Mg2C2AsN3 [C2] | optB86b-vdW | magnetic moment per atom 0.00 μB/atom
ammonium fluoride [P6_3mc, #186] | r²SCAN+D3 | magnetic moment per atom 0.00 μB/atom